Calculated properties

Task: estimate the r2SCAN result for Ag3Mg2(PO4)3 [C2/c].
Answer: magnetization M 0.00 Bohr magnetons per atom

Task: estimate the r2SCAN result for GdIrH6 [R-3m].
Answer: minimum Ir–H interatomic distance 1.65 Å and minimum Gd–H interatomic distance 2.48 Å

Task: estimate the r2SCAN result for orthorhombic Hf₂ZrNi₄Ge₄ [Immm].
Answer: enthalpy of formation -0.72 eV/atom

Q: What does r2SCAN give for monoclinic Y₄RhInGe₄ [C2/m]?
A: The minimum Rh–Ge interatomic distance is 2.47 Å, the smallest germanium–germanium separation d_min is 2.60 Å, the minimum In–Ge interatomic distance is 2.85 Å and the minimum Y–Ge interatomic distance is 2.92 Å.